wolfram (#229), W-site Ta impurity at the screw dislocation (b = 1/2⟨111⟩), Burgers vector 1/2⟨111⟩, line along ⟨111⟩, one defect per 8.2 Å of line
functional: DFT (PBEsol)
remark: the same calculation in r2SCAN missed its lab check; only the best place tried, as it's hardly bound or is repelled
binding energy to the dislocation (positive if they attract): 0.00 eV

Rh (Fm-3m), interstitial F at the 1/2⟨110⟩ edge dislocation, Burgers vector 1/2⟨110⟩, line along ⟨112⟩, glide plane (111), one defect per 9.3 Å of line
functional: r²SCAN on PBEsol geometries
remark: this method missed its lab check in other metals
binding energy to the dislocation (positive if they attract): 2.28 eV